Relaxed structures from a DFT study of these cases:
- an In vacancy with added H near the interface of amorphous HfO2 on amorphous In2O3
- an In vacancy near the interface of amorphous HfO2 on amorphous In2O3

They can include metastable forms and reference structures, such as a clean host or a free molecule. Learned potentials proposed many of the starting structures, and made any amorphous part.

A periodic cell (HHf40In51O158, charge -2), relaxed in r2SCAN:
250
Lattice="11 0 0 0 11 0 0 0 26.2338" pbc="T T T"
O 10.896 9.496 0.022
O 9.532 7.139 0.234
Hf 7.724 8.165 0.179
O 5.867 9.478 0.249
Hf 5.622 5.465 0.325
O 0.019 4.595 0.418
In 1.845 5.718 0.521
O 3.941 6.452 0.539
In 9.857 0.249 0.601
O 1.089 0.82 0.586
O 7.747 0.891 0.742
O 2.738 3.686 1.001
O 2.831 9.646 1.13
In 5.748 0.345 1.389
In 0.785 2.93 1.444
In 4.384 8.286 1.44
O 3.792 1.265 1.599
O 6.549 7.208 1.671
O 8.689 9.334 1.653
O 9.93 1.985 1.881
In 10.724 8.308 1.902
In 7.946 2.852 2.047
O 5.593 4.601 2.113
O 1.498 7.206 2.085
In 2.144 0.126 2.456
O 6.111 2.011 2.647
In 4.196 3.056 2.707
O 1.026 4.717 2.926
O 8.267 4.695 3.059
O 0.226 10.147 3.094
O 5.656 10.115 3.185
O 1.393 1.925 3.301
In 7.511 9.098 3.314
O 4.273 7.452 3.403
In 6.508 5.907 3.474
In 10.171 5.304 3.655
O 9.973 7.419 3.721
In 2.367 6.393 3.787
In 10.305 1.364 3.896
O 8.265 1.928 4.072
O 3.506 4.476 4.195
O 7.139 7.544 4.544
O 2.719 10.5 4.482
In 6.362 0.882 4.553
O 4.359 1.954 4.638
O 10.423 3.359 4.73
In 1.566 3.571 4.698
In 4.267 8.979 4.873
O 7.938 10.363 4.908
In 0.841 9.559 5.077
O 2.268 7.987 5.289
O 6.441 4.95 5.424
In 8.329 3.513 5.512
O 1.24 5.547 5.58
O 10.737 0.421 5.686
O 9.26 5.439 5.718
In 8.953 7.466 5.67
In 4.825 3.652 5.819
In 3.233 0.814 6.115
O 5.141 10.622 6.117
O 6.704 2.32 6.197
O 1.85 2.498 6.448
O 10.386 8.821 6.464
In 9.025 10.496 6.644
O 4.653 7.841 6.657
In 2.635 6.649 6.997
In 10.746 4.885 7.122
O 4.197 5.122 7.234
In 6.041 6.252 7.189
O 7.607 7.816 7.234
O 9.618 3.011 7.382
In 0.36 1.505 7.546
O 4.237 2.261 7.457
O 1.926 10.809 7.531
In 6.027 1.274 7.847
In 5.795 9.229 7.891
O 7.446 10.698 8.038
O 1.61 4.959 8.133
O 10.11 6.445 8.384
O 10.17 10.996 8.381
In 2.98 3.513 8.548
O 7.291 5.068 8.6
O 1.721 7.603 8.579
In 0.351 9.127 8.61
O 4.756 10.824 8.952
In 8.272 7.096 9.163
O 5.955 7.548 9.152
O 1.557 2.041 9.345
In 8.697 3.378 9.329
In 2.707 0.203 9.545
O 6.63 2.29 9.573
O 10.539 4.174 9.799
In 0.761 5.956 9.777
O 9.563 8.804 9.771
In 8.683 10.738 10.004
O 4.038 4.129 10.186
In 6.034 4.394 10.195
O 1.381 9.874 10.376
O 9.329 1.701 10.582
In 5.666 0.667 10.821
O 6.801 9.911 10.779
In 0.41 2.795 11.096
O 3.695 1.002 11.233
O 7.912 7.227 11.247
In 5.7 7.933 11.224
O 7.849 4.152 11.25
O 3.552 7.423 11.297
O 1.651 4.723 11.498
O 0.418 7.082 11.459
O 5.734 5.818 11.74
In 9.671 8.208 11.91
In 1.901 8.554 11.915
In 3.629 5.408 11.961
O 9.045 10.284 12.184
In 8.318 2.471 12.41
O 6.71 1.127 12.505
O 10.216 3.59 12.747
H 9.783 10.617 12.726
O 1.178 1.714 12.769
In 7.672 5.692 12.791
In 3.193 2.133 12.911
In 0.205 5.434 13.033
O 4.417 3.718 13.111
O 5.767 8.742 13.191
O 0.116 8.993 13.312
O 9.464 6.653 13.42
In 7.213 10.247 13.359
O 3.055 9.116 13.539
O 9.2 1.585 14.064
O 7.173 3.618 14.084
O 3.917 6.108 14.152
O 1.39 4.086 14.313
O 3.662 0.977 14.547
Hf 0.075 2.512 14.514
O 6.645 6.117 14.56
In 2.055 10.504 14.65
O 0.767 6.572 14.748
Hf 4.444 8.132 14.729
Hf 5.349 4.389 14.803
O 8.536 9.141 14.798
Hf 10.445 8.144 15.065
O 6.848 0.402 15.173
O 0.482 0.611 15.264
Hf 2.348 5.548 15.507
Hf 7.943 2.293 15.552
O 9.662 3.685 15.58
O 1.162 8.934 15.743
O 3.53 3.895 15.914
O 6.017 8.448 15.92
O 3.743 9.823 16.071
Hf 4.861 0.639 16.164
O 5.868 2.692 16.198
O 9.227 6.579 16.276
O 3.292 7.233 16.321
Hf 7.144 6.92 16.401
Hf 8.062 10.169 16.513
O 9.07 0.935 16.638
O 0.817 2.56 16.64
O 5.672 5.433 16.687
O 10.043 9.536 16.924
Hf 9.42 4.779 17.215
Hf 0.064 0.799 17.343
Hf 2.287 8.642 17.337
O 8.02 3.325 17.432
O 1.711 5.138 17.388
O 6.196 10.757 17.484
O 3.619 1.229 17.607
Hf 2.518 3.178 17.617
O 7.834 8.443 17.763
Hf 6.218 4.052 17.957
O 1.471 10.463 17.967
O 7.621 5.692 18.216
O 0.662 7.577 18.152
O 4.374 3.504 18.537
O 10.58 4.529 18.801
Hf 9.918 8.683 18.775
O 8.438 10.45 18.846
O 1.485 1.737 18.972
O 10.064 1.613 19.058
Hf 6.546 9.732 19.122
O 3.191 9.084 19.201
Hf 1.191 5.893 19.341
Hf 2.891 0.221 19.354
O 5.835 7.889 19.384
O 2.099 3.954 19.638
O 3.159 6.264 19.614
O 9.086 7.222 19.888
O 4.943 10.809 19.892
Hf 0.215 2.99 20.11
O 6.136 4.508 20.062
Hf 7.162 6.438 20.152
O 10.476 9.926 20.259
Hf 8.936 0.652 20.424
Hf 4.062 3.754 20.491
Hf 4.027 7.704 20.494
O 7.197 1.843 20.599
O 0.536 7.454 20.683
O 3.654 1.778 20.786
O 7.139 10.292 21.085
O 0.266 4.963 21.209
O 1.931 10.799 21.218
O 8.406 5.193 21.301
O 9.563 2.555 21.353
Hf 5.589 0.846 21.497
O 5.497 6.669 21.498
Hf 0.846 9.146 21.718
Hf 7.444 3.534 21.822
Hf 9.9 6.578 21.82
O 1.073 2.518 22.003
O 3.174 4.758 22.006
O 7.811 7.659 21.975
O 2.808 8.108 22.046
O 5.363 2.917 22.139
O 9.324 0.169 22.377
O 10.026 8.567 22.646
O 4.277 10.983 22.739
Hf 2.458 1.1 22.82
Hf 8.048 9.599 22.873
Hf 1.302 4.486 23.019
O 6.472 4.802 23.231
O 0.647 6.5 23.244
Hf 10.23 1.839 23.273
Hf 6.506 6.822 23.337
O 8.191 2.794 23.51
O 6.813 0.335 23.578
Hf 4.446 4.419 23.606
O 6.18 8.848 23.655
O 0.804 0.644 23.815
O 3.004 2.839 23.832
O 1.178 9.077 23.813
O 9.2 6.319 23.882
O 4.571 6.457 23.947
O 10.738 3.704 24.02
Hf 2.652 7.34 23.984
O 2.496 5.258 24.528
Hf 5.051 10.333 24.527
Hf 10.497 7.898 24.665
O 8.614 9.055 24.802
O 3.138 0.428 24.876
O 3.561 8.923 24.904
O 9.377 1.174 25.028
Hf 7.443 1.79 25.097
In 9.41 4.816 25.359
O 6.891 6.584 25.414
O 4.984 3.895 25.507
O 5.489 1.152 25.603
O 1.325 7.441 25.613
Hf 1.82 10.058 25.581
In 3.548 2.243 25.879
O 7.834 3.65 26.207

A periodic cell (HHf40In51O158, charge -2), relaxed in r2SCAN:
250
Lattice="11 0 0 0 11 0 0 0 26.2338" pbc="T T T"
O 10.9 9.508 0.03
O 9.523 7.161 0.239
Hf 7.721 8.196 0.195
O 5.875 9.513 0.217
Hf 5.534 5.545 0.313
O 0.017 4.611 0.4
In 9.857 0.264 0.603
O 1.089 0.838 0.578
In 1.808 5.764 0.621
O 3.885 6.55 0.594
O 7.748 0.9 0.733
O 2.733 3.723 0.995
O 2.848 9.675 1.133
In 5.748 0.383 1.372
In 0.779 2.946 1.429
O 3.79 1.302 1.586
In 4.431 8.366 1.551
O 6.514 7.286 1.692
O 8.692 9.364 1.657
O 9.926 2.007 1.867
In 10.709 8.366 1.946
In 7.95 2.897 2.034
O 5.581 4.669 2.089
O 1.483 7.28 2.148
In 2.152 0.154 2.462
O 6.109 2.061 2.616
In 4.192 3.119 2.676
O 1.019 4.765 2.883
O 8.26 4.758 3.006
O 5.652 10.111 3.11
O 0.231 10.189 3.117
O 1.385 1.956 3.285
In 7.518 9.128 3.329
In 6.508 5.957 3.473
O 4.292 7.51 3.496
In 10.162 5.34 3.633
O 9.918 7.446 3.72
In 2.382 6.468 3.836
In 10.296 1.397 3.888
O 8.262 1.993 4.048
O 3.498 4.559 4.166
In 6.347 0.944 4.517
O 2.733 10.526 4.467
O 4.318 2.056 4.579
O 7.127 7.589 4.579
O 10.433 3.402 4.71
In 1.581 3.613 4.658
O 7.946 10.436 4.872
In 4.313 9.036 4.991
In 0.875 9.628 5.128
O 6.439 5.002 5.411
O 2.298 8.04 5.366
In 8.323 3.542 5.516
O 1.244 5.586 5.563
O 10.706 0.45 5.675
O 9.255 5.451 5.698
In 8.943 7.474 5.701
In 4.818 3.712 5.792
O 5.151 10.794 6.011
In 3.23 0.883 6.069
O 6.691 2.374 6.168
O 1.821 2.533 6.419
O 10.383 8.839 6.451
In 9.005 10.506 6.633
O 4.702 7.977 6.803
In 2.646 6.682 7.032
In 10.774 4.855 7.059
O 4.192 5.179 7.205
In 6.038 6.282 7.187
O 7.623 7.802 7.305
O 4.236 2.325 7.407
O 9.641 2.993 7.352
O 1.895 10.819 7.448
In 0.349 1.496 7.518
In 5.992 1.242 7.76
O 7.45 10.712 8.026
O 1.616 4.952 8.117
O 10.141 6.409 8.318
In 5.88 9.155 8.254
O 10.168 10.979 8.377
In 2.975 3.51 8.537
O 7.348 4.954 8.551
O 1.724 7.603 8.615
In 0.312 9.092 8.581
O 4.66 10.868 8.836
In 8.31 6.957 9.17
O 5.95 7.237 9.199
O 1.55 2.032 9.324
In 8.694 3.313 9.288
In 2.657 0.179 9.494
O 6.604 2.214 9.538
In 0.743 5.937 9.748
O 9.541 8.726 9.696
O 10.511 4.169 9.81
In 8.671 10.668 9.999
O 4.062 4.078 10.176
In 6.059 4.374 10.156
O 1.364 9.843 10.349
O 6.532 9.688 10.364
O 9.349 1.67 10.556
In 5.633 0.573 10.739
In 0.375 2.765 11.067
O 3.669 0.886 11.231
O 7.849 4.066 11.236
O 7.956 7.114 11.248
O 3.578 7.356 11.319
In 5.74 7.807 11.268
O 0.401 7.076 11.429
O 1.659 4.697 11.462
O 5.758 5.711 11.805
In 3.644 5.333 11.938
In 9.666 8.265 11.873
In 1.922 8.519 11.869
O 8.824 10.144 12.031
O 6.68 0.996 12.429
In 8.293 2.353 12.35
O 1.17 1.747 12.753
O 10.19 3.613 12.756
In 7.753 5.596 12.788
In 3.208 2.051 12.875
In 0.242 5.433 12.961
O 4.388 3.658 13.133
O 5.829 8.723 13.204
O 0.164 8.98 13.299
O 9.514 6.672 13.43
In 7.319 10.209 13.432
O 3.079 9.031 13.524
O 9.191 1.587 14.049
O 7.183 3.586 14.045
O 3.995 6.063 14.177
O 1.39 4.087 14.306
Hf 0.07 2.557 14.452
O 3.586 0.943 14.579
O 6.751 6.085 14.571
O 0.879 6.565 14.643
H 10.639 10.966 14.552
Hf 4.491 8.088 14.71
In 2.104 10.401 14.666
Hf 5.371 4.387 14.773
O 8.648 9.16 14.926
Hf 10.477 8.022 14.952
O 0.316 0.448 15.061
O 6.879 0.403 15.195
Hf 7.942 2.306 15.538
Hf 2.384 5.516 15.501
O 9.712 3.674 15.616
O 1.093 8.915 15.778
O 3.549 3.868 15.911
O 6.032 8.414 15.937
O 3.755 9.789 16.056
Hf 4.875 0.631 16.163
O 5.868 2.681 16.177
O 9.287 6.57 16.283
O 3.28 7.219 16.31
Hf 7.187 6.921 16.404
O 0.958 2.304 16.472
O 9.09 0.999 16.631
Hf 8.107 10.215 16.604
O 5.681 5.439 16.664
Hf 9.415 4.777 17.233
O 10.114 9.774 17.157
Hf 2.296 8.62 17.342
Hf 0.03 0.753 17.449
O 7.999 3.337 17.417
O 1.669 5.064 17.352
O 6.167 10.713 17.477
O 3.672 1.217 17.63
Hf 2.529 3.13 17.585
O 7.917 8.451 17.779
Hf 6.202 4.066 17.945
O 1.568 10.482 17.914
O 0.671 7.551 18.147
O 7.62 5.698 18.216
O 4.36 3.509 18.522
O 10.582 4.485 18.797
Hf 9.971 8.649 18.829
O 8.345 10.529 18.872
O 1.468 1.724 18.952
O 10.064 1.595 19.075
Hf 6.516 9.727 19.145
O 3.196 9.065 19.208
Hf 1.19 5.865 19.343
Hf 2.911 0.205 19.364
O 5.834 7.867 19.384
O 2.1 3.933 19.627
O 3.148 6.259 19.592
O 9.074 7.196 19.91
O 4.94 10.8 19.917
Hf 0.225 2.979 20.131
O 6.122 4.509 20.054
Hf 7.153 6.43 20.17
O 10.467 9.936 20.27
Hf 8.901 0.661 20.451
Hf 4.056 3.739 20.487
Hf 4.02 7.679 20.509
O 7.181 1.849 20.617
O 0.511 7.471 20.657
O 3.647 1.772 20.789
O 7.122 10.283 21.107
O 0.277 4.968 21.192
O 1.924 10.788 21.214
O 8.402 5.184 21.316
O 9.563 2.551 21.351
Hf 5.593 0.836 21.538
O 5.489 6.668 21.523
Hf 0.849 9.139 21.741
Hf 7.429 3.535 21.838
Hf 9.889 6.578 21.832
O 1.077 2.521 22.004
O 3.179 4.762 21.992
O 7.804 7.656 21.983
O 2.791 8.083 22.053
O 5.352 2.915 22.151
O 9.309 0.168 22.388
O 10.02 8.567 22.651
O 4.254 10.969 22.739
Hf 2.458 1.099 22.826
Hf 8.039 9.597 22.884
Hf 1.305 4.494 23.027
O 6.469 4.803 23.241
O 0.63 6.499 23.242
Hf 10.227 1.839 23.278
Hf 6.521 6.821 23.367
O 8.194 2.788 23.503
O 6.786 0.345 23.551
Hf 4.438 4.427 23.609
O 6.176 8.848 23.659
O 0.799 0.637 23.803
O 2.994 2.848 23.83
O 1.172 9.07 23.829
O 9.171 6.331 23.886
O 10.732 3.711 24.007
O 4.587 6.459 24.003
Hf 2.646 7.338 24.015
O 2.501 5.265 24.512
Hf 5.046 10.333 24.54
Hf 10.486 7.908 24.686
O 8.611 9.071 24.809
O 3.133 0.444 24.878
O 3.55 8.938 24.895
O 9.377 1.166 25.019
Hf 7.445 1.801 25.103
In 9.405 4.827 25.356
O 6.889 6.599 25.444
O 4.964 3.932 25.519
O 5.485 1.179 25.583
O 1.31 7.426 25.627
Hf 1.827 10.07 25.598
In 3.541 2.264 25.878
O 7.864 3.625 26.181

A periodic cell (HHf40In51O158), relaxed in r2SCAN:
250
Lattice="11 0 0 0 11 0 0 0 26.2338" pbc="T T T"
O 10.905 9.512 0.025
O 9.531 7.169 0.246
Hf 7.725 8.203 0.196
O 5.885 9.517 0.204
Hf 5.514 5.559 0.3
O 0.01 4.619 0.423
In 9.856 0.264 0.601
O 1.097 0.844 0.571
In 1.81 5.761 0.632
O 3.872 6.569 0.603
O 7.753 0.908 0.73
O 2.734 3.728 0.994
O 2.839 9.672 1.137
In 5.755 0.39 1.357
In 0.786 2.935 1.406
O 3.799 1.308 1.575
In 4.438 8.384 1.555
O 6.51 7.309 1.699
O 8.696 9.378 1.65
O 9.933 2.011 1.862
In 10.71 8.379 1.934
In 7.956 2.895 2.026
O 5.58 4.68 2.076
O 1.478 7.28 2.166
In 2.161 0.165 2.456
O 6.114 2.065 2.615
In 4.199 3.126 2.668
O 1.025 4.798 2.901
O 8.235 4.733 3.078
O 5.638 10.116 3.097
O 0.234 10.203 3.111
O 1.394 1.974 3.281
In 7.504 9.135 3.309
In 6.471 5.977 3.471
O 4.298 7.513 3.507
In 10.152 5.356 3.615
O 9.919 7.459 3.709
In 10.309 1.408 3.882
In 2.396 6.481 3.858
O 8.277 1.988 4.047
O 3.508 4.567 4.167
In 6.357 0.952 4.505
O 2.735 10.534 4.467
O 4.323 2.066 4.577
O 7.114 7.604 4.572
O 10.444 3.424 4.714
In 1.592 3.625 4.655
O 7.943 10.43 4.865
In 4.318 9.046 4.993
In 0.874 9.632 5.106
O 6.425 5.027 5.418
O 2.302 8.056 5.391
In 8.314 3.587 5.463
O 1.29 5.594 5.598
O 10.721 0.467 5.675
O 9.268 5.481 5.707
In 8.933 7.504 5.668
In 4.817 3.72 5.793
O 5.161 10.805 6.009
In 3.233 0.901 6.052
O 6.703 2.402 6.152
O 1.836 2.57 6.435
O 10.389 8.848 6.452
In 9.014 10.528 6.613
O 4.702 7.977 6.812
In 10.8 4.887 7.04
In 2.655 6.711 7.068
O 4.187 5.177 7.236
In 6.042 6.285 7.179
O 7.634 7.809 7.294
O 4.242 2.323 7.417
O 9.69 3.035 7.391
In 0.35 1.528 7.514
O 1.9 10.855 7.451
In 6.01 1.25 7.729
O 7.467 10.724 8.019
O 1.6 4.991 8.179
In 5.913 9.163 8.223
O 10.157 6.398 8.361
O 10.17 10.997 8.373
In 2.983 3.547 8.514
O 7.353 4.956 8.573
In 0.313 9.134 8.555
O 1.73 7.642 8.672
O 4.688 10.861 8.824
In 8.307 6.959 9.154
O 5.986 7.251 9.188
O 1.542 2.083 9.344
In 8.71 3.329 9.299
In 2.678 0.24 9.442
O 6.623 2.214 9.521
O 9.559 8.722 9.708
In 0.738 5.989 9.804
O 10.463 4.261 9.947
In 8.697 10.677 9.995
In 6.047 4.343 10.148
O 4.046 4.034 10.211
O 1.353 9.932 10.328
O 6.591 9.686 10.366
O 9.378 1.681 10.574
In 5.664 0.563 10.688
In 0.398 2.806 11.098
O 3.693 0.811 11.214
O 3.655 7.333 11.241
In 5.786 7.791 11.245
O 7.828 4.038 11.258
O 7.972 7.08 11.255
O 1.639 4.774 11.521
O 0.464 7.194 11.515
In 2.082 8.567 11.67
O 5.766 5.696 11.799
In 9.643 8.238 11.866
In 3.656 5.326 11.951
O 8.843 10.144 12.054
O 6.674 0.996 12.404
In 8.3 2.337 12.362
O 1.232 1.858 12.816
In 3.303 1.984 12.839
O 10.182 3.615 12.791
In 7.747 5.556 12.787
In 0.213 5.484 13
O 4.363 3.664 13.153
O 5.738 8.73 13.169
H 10.466 10.055 13.345
O 10.951 9.214 13.428
In 7.244 10.19 13.381
O 9.507 6.687 13.464
O 2.935 9.042 13.489
O 9.219 1.577 14.061
O 7.165 3.508 14.057
O 3.965 6.088 14.178
O 1.252 4.247 14.411
O 3.675 0.9 14.534
Hf 0.057 2.504 14.512
O 6.766 5.996 14.577
O 0.857 6.728 14.687
Hf 4.396 8.12 14.678
In 2.045 10.444 14.678
Hf 5.363 4.34 14.792
O 8.466 9.045 14.859
O 6.876 0.375 15.171
O 0.477 0.573 15.25
Hf 10.278 8.039 15.18
Hf 7.936 2.268 15.569
O 9.632 3.646 15.624
Hf 2.389 5.55 15.55
O 1.088 8.803 15.764
O 3.503 3.868 15.89
O 5.937 8.351 15.896
O 3.69 9.788 16.045
Hf 4.857 0.622 16.165
O 5.851 2.658 16.184
O 9.248 6.535 16.306
O 3.269 7.248 16.322
Hf 7.111 6.883 16.406
Hf 8.055 10.163 16.547
O 9.112 0.893 16.617
O 0.847 2.541 16.596
O 5.64 5.397 16.676
O 10.037 9.394 16.899
Hf 9.377 4.728 17.272
Hf 0.098 0.826 17.362
O 1.736 5.125 17.404
Hf 2.316 8.606 17.422
O 7.985 3.258 17.468
O 6.182 10.705 17.466
O 3.625 1.204 17.602
Hf 2.525 3.163 17.639
O 7.792 8.413 17.735
O 1.482 10.439 17.909
Hf 6.2 4.034 17.973
O 7.603 5.66 18.211
O 0.685 7.556 18.181
O 4.367 3.477 18.54
O 10.593 4.496 18.796
Hf 9.95 8.642 18.832
O 8.46 10.413 18.807
O 1.49 1.715 18.946
O 10.071 1.603 19.041
Hf 6.548 9.7 19.131
O 3.201 9.078 19.224
Hf 2.917 0.205 19.385
Hf 1.197 5.871 19.385
O 5.829 7.869 19.406
O 2.109 3.931 19.646
O 3.149 6.291 19.606
O 9.069 7.205 19.878
O 4.961 10.787 19.898
Hf 0.224 2.97 20.131
O 6.118 4.5 20.063
Hf 7.146 6.418 20.191
O 10.488 9.923 20.262
Hf 8.936 0.636 20.414
Hf 4.074 3.713 20.514
O 7.203 1.826 20.585
Hf 4.035 7.681 20.551
O 0.508 7.455 20.689
O 3.65 1.745 20.784
O 7.177 10.268 21.054
O 0.278 4.952 21.203
O 1.93 10.777 21.208
O 9.573 2.529 21.338
O 8.418 5.166 21.288
Hf 5.623 0.812 21.534
O 5.495 6.657 21.539
Hf 7.451 3.51 21.823
Hf 9.891 6.564 21.849
Hf 0.851 9.133 21.756
O 1.084 2.505 21.998
O 3.195 4.755 21.993
O 7.817 7.629 21.968
O 5.37 2.886 22.137
O 2.788 8.073 22.075
O 9.328 0.156 22.358
O 10.02 8.557 22.654
O 4.261 10.95 22.72
Hf 2.474 1.091 22.825
Hf 8.053 9.589 22.871
Hf 1.314 4.477 23.037
O 6.48 4.787 23.22
Hf 10.239 1.816 23.271
O 0.609 6.473 23.267
Hf 6.557 6.803 23.39
O 6.793 0.335 23.503
O 8.213 2.781 23.493
Hf 4.452 4.424 23.614
O 6.186 8.836 23.631
O 0.814 0.613 23.798
O 3.001 2.845 23.823
O 1.173 9.051 23.84
O 9.142 6.319 23.883
O 10.749 3.684 24.02
O 4.616 6.445 24.038
Hf 2.656 7.33 24.039
O 2.515 5.259 24.511
Hf 5.056 10.321 24.524
Hf 10.489 7.9 24.695
O 8.608 9.06 24.798
O 3.148 0.441 24.868
O 3.556 8.937 24.899
O 9.376 1.134 25.001
Hf 7.456 1.799 25.093
In 9.417 4.811 25.346
O 4.973 3.925 25.521
O 6.902 6.592 25.46
O 5.501 1.17 25.557
O 1.312 7.415 25.639
Hf 1.83 10.078 25.59
In 3.551 2.263 25.87
O 7.886 3.608 26.174

A periodic cell (HHf40In51O158), relaxed in r2SCAN:
250
Lattice="11 0 0 0 11 0 0 0 26.2338" pbc="T T T"
O 10.888 9.491 0.014
O 9.532 7.135 0.239
Hf 7.724 8.153 0.194
O 5.859 9.467 0.247
Hf 5.62 5.456 0.33
O 0.013 4.589 0.423
In 1.841 5.705 0.53
O 3.936 6.441 0.53
In 9.848 0.243 0.606
O 1.084 0.816 0.58
O 7.741 0.889 0.739
O 2.736 3.681 0.998
O 2.817 9.644 1.127
In 5.745 0.337 1.386
In 0.783 2.916 1.429
In 4.368 8.28 1.421
O 3.793 1.261 1.593
O 6.548 7.188 1.662
O 8.687 9.338 1.651
O 9.928 1.984 1.879
In 10.729 8.315 1.897
In 7.944 2.845 2.046
O 5.593 4.594 2.115
O 1.503 7.207 2.083
In 2.145 0.128 2.454
O 6.112 2.004 2.646
In 4.199 3.05 2.705
O 1.026 4.73 2.925
O 8.251 4.674 3.104
O 0.226 10.154 3.089
O 5.655 10.122 3.196
O 1.395 1.931 3.296
In 7.514 9.115 3.315
O 4.282 7.449 3.392
In 6.485 5.92 3.472
In 10.165 5.316 3.632
O 9.978 7.43 3.715
In 2.378 6.398 3.784
In 10.313 1.373 3.897
O 8.275 1.922 4.072
O 3.512 4.478 4.192
In 6.368 0.889 4.548
O 7.132 7.555 4.536
O 2.72 10.505 4.484
O 4.363 1.957 4.642
O 10.432 3.376 4.744
In 1.576 3.574 4.686
In 4.273 8.986 4.856
O 7.933 10.361 4.927
In 0.839 9.557 5.062
O 2.273 7.994 5.284
O 6.428 4.968 5.426
In 8.319 3.546 5.466
O 1.269 5.553 5.584
O 10.751 0.432 5.689
O 9.257 5.464 5.702
In 8.947 7.492 5.652
In 4.821 3.658 5.819
In 3.235 0.82 6.11
O 5.147 10.626 6.127
O 6.715 2.342 6.189
O 1.866 2.516 6.451
O 10.389 8.832 6.472
In 9.036 10.517 6.645
O 4.651 7.839 6.65
In 2.644 6.661 6.992
In 10.763 4.907 7.064
In 6.045 6.26 7.172
O 7.602 7.826 7.226
O 4.197 5.124 7.255
O 9.654 3.049 7.409
In 0.364 1.537 7.539
O 4.244 2.26 7.465
O 1.928 10.823 7.545
In 6.045 1.288 7.83
In 5.803 9.244 7.851
O 1.591 4.962 8.148
O 7.462 10.711 8.06
O 10.18 0.029 8.384
O 10.093 6.415 8.389
In 2.988 3.533 8.535
O 7.29 5.097 8.616
O 1.705 7.615 8.571
In 0.371 9.178 8.59
O 4.784 10.831 8.958
In 8.264 7.125 9.156
O 5.973 7.598 9.163
In 8.71 3.421 9.324
O 1.56 2.066 9.363
In 2.723 0.219 9.527
O 6.649 2.311 9.563
In 0.754 5.987 9.765
O 9.57 8.825 9.756
O 10.503 4.249 9.919
In 8.706 10.772 9.994
O 4.032 4.108 10.209
In 6.026 4.402 10.184
O 1.384 9.904 10.378
O 9.345 1.74 10.593
In 5.692 0.69 10.786
O 6.833 9.938 10.868
In 0.432 2.819 11.101
O 3.715 0.946 11.238
In 5.691 7.96 11.217
O 7.833 4.172 11.27
O 7.926 7.256 11.262
O 3.543 7.437 11.302
O 1.654 4.749 11.53
O 0.41 7.111 11.454
O 5.73 5.843 11.73
In 9.674 8.259 11.886
In 1.892 8.582 11.907
In 3.634 5.415 11.959
O 9.061 10.337 12.184
In 8.315 2.488 12.402
O 6.678 1.183 12.51
H 9.796 10.653 12.738
O 1.231 1.838 12.824
O 10.211 3.607 12.783
In 7.67 5.723 12.768
In 3.285 2.08 12.89
In 0.196 5.476 12.988
O 4.409 3.733 13.123
O 5.736 8.746 13.199
O 0.086 9.01 13.32
In 7.186 10.266 13.299
O 9.478 6.674 13.439
O 3.013 9.107 13.56
O 9.214 1.593 14.057
O 7.185 3.595 14.103
O 3.944 6.118 14.182
O 1.274 4.227 14.402
Hf 0.056 2.504 14.518
O 3.672 0.958 14.559
O 6.682 6.077 14.564
O 0.847 6.674 14.686
Hf 4.428 8.141 14.725
In 2.067 10.491 14.712
Hf 5.36 4.372 14.807
O 8.499 9.14 14.755
Hf 10.338 8.125 15.045
O 6.853 0.395 15.159
O 0.46 0.576 15.255
Hf 2.386 5.565 15.549
Hf 7.931 2.281 15.574
O 9.651 3.654 15.617
O 1.119 8.835 15.753
O 3.502 3.875 15.88
O 6.006 8.416 15.911
O 3.721 9.815 16.084
Hf 4.867 0.64 16.179
O 5.856 2.678 16.198
O 9.223 6.553 16.257
O 3.289 7.252 16.35
Hf 7.133 6.896 16.418
Hf 8.048 10.159 16.489
O 9.086 0.905 16.615
O 0.847 2.524 16.593
O 5.653 5.415 16.684
O 10.042 9.444 16.859
Hf 9.395 4.762 17.244
Hf 0.068 0.816 17.371
O 1.728 5.124 17.401
Hf 2.297 8.612 17.417
O 8.002 3.292 17.453
O 6.204 10.739 17.47
O 3.626 1.227 17.618
Hf 2.521 3.165 17.64
O 7.831 8.43 17.726
O 1.478 10.454 17.909
Hf 6.211 4.045 17.975
O 7.614 5.678 18.212
O 0.67 7.564 18.177
O 4.363 3.511 18.53
O 10.589 4.508 18.789
Hf 9.918 8.659 18.783
O 8.466 10.424 18.81
O 1.474 1.723 18.948
O 10.055 1.613 19.046
Hf 6.557 9.717 19.12
O 3.186 9.092 19.219
Hf 2.907 0.215 19.375
Hf 1.19 5.876 19.378
O 5.84 7.88 19.374
O 2.104 3.935 19.646
O 3.146 6.294 19.595
O 9.072 7.223 19.877
O 4.958 10.784 19.896
Hf 0.211 2.978 20.128
O 6.129 4.495 20.063
Hf 7.154 6.426 20.179
O 10.488 9.914 20.241
Hf 8.933 0.634 20.421
Hf 4.072 3.723 20.505
Hf 4.036 7.696 20.517
O 7.199 1.826 20.592
O 0.521 7.437 20.693
O 3.657 1.752 20.771
O 7.172 10.272 21.059
O 0.267 4.942 21.203
O 1.923 10.79 21.207
O 8.418 5.169 21.281
O 9.564 2.53 21.35
Hf 5.611 0.818 21.522
O 5.495 6.664 21.495
Hf 0.844 9.133 21.727
Hf 7.449 3.515 21.823
Hf 9.895 6.561 21.837
O 1.075 2.5 21.999
O 3.183 4.745 21.993
O 7.811 7.628 21.976
O 2.797 8.097 22.046
O 5.365 2.889 22.138
O 9.329 0.149 22.366
O 10.02 8.553 22.643
O 4.26 10.959 22.728
Hf 2.457 1.087 22.827
Hf 8.051 9.582 22.874
Hf 1.308 4.466 23.028
O 6.467 4.795 23.207
O 0.64 6.476 23.243
Hf 10.227 1.817 23.28
Hf 6.506 6.814 23.359
O 6.793 0.337 23.529
O 8.197 2.789 23.51
Hf 4.446 4.412 23.609
O 6.172 8.845 23.63
O 0.803 0.623 23.817
O 2.996 2.833 23.825
O 1.172 9.06 23.815
O 9.195 6.302 23.882
O 4.57 6.45 23.941
O 10.744 3.683 24.021
Hf 2.645 7.329 23.993
O 2.502 5.246 24.522
Hf 5.043 10.319 24.522
Hf 10.491 7.886 24.673
O 8.599 9.033 24.796
O 3.138 0.425 24.87
O 3.553 8.916 24.907
O 9.362 1.146 25.019
Hf 7.436 1.789 25.099
In 9.412 4.797 25.356
O 6.891 6.572 25.414
O 4.992 3.882 25.501
O 5.491 1.133 25.589
O 1.316 7.419 25.613
Hf 1.81 10.062 25.578
In 3.551 2.238 25.877
O 7.834 3.637 26.204
